The O_i–Ge_Al pair in α-alumina (R-3c, #167) (charge 0, spin 1/2, about C1 symmetry, nucleus: Al with 6 O at 1.82 to 2.13 Å, 1.85 Å from the atom with the most spin) was studied in HSE06 (remark: this charge is never the stable one; the isotropic part lacks core polarization), where its isotropic component of the aluminum-27 hyperfine interaction equals -14.1 MHz and its ²⁷Al dipolar hyperfine coupling b (A∥ = a_iso + 2b) equals 0.83 MHz. The V_Al–Ga_Al pair in w-aluminum nitride (charge 0, spin 3/2, about Cs symmetry, nucleus: Al with 4 N at 1.86 to 1.89 Å, 1.86 Å from the atom with the most spin, mean of 2 alike, the higher in isotropic coupling's size of 2 such) was studied in PBEsol on HSE06 geometries (remark: the isotropic part lacks core polarization), where its isotropic component of the aluminum-27 hyperfine interaction equals -7.31 MHz and its ²⁷Al dipolar hyperfine coupling b (A∥ = a_iso + 2b) equals 0.37 MHz.